- chromium(II) fluoride (CrF2) [P42/mnm, tetragonal]: r2SCAN ρ_calc 3.60 g cm⁻³, signed distance to the hull of all other phases (positive above) 104 meV per atom, cohesive energy (E_coh) 4.40 eV/atom; vs experimental value: CrF2 (P21/c): density 3.79 g/cm³ (298 K), cohesive energy 4.75 eV per atom (heats of formation)
- AgNa5O18P6 [P1, triclinic]: r2SCAN+rVV10 ρ_calc 3.07 g cm⁻³, signed distance to the hull of all other phases (positive above) 5 meV per atom, cohesive energy (E_coh) 5.03 eV/atom
- YMg5Pd [Cmcm]: r2SCAN ρ_calc 3.41 g cm⁻³, cohesive energy (E_coh) 2.71 eV/atom, density of states at the Fermi level 0.378 per eV per atom
- Cl2FGeI2NbO [P1, triclinic]: r2SCAN+D4 ρ_calc 4.02 g cm⁻³, signed distance to the hull of all other phases (positive above) 139 meV per atom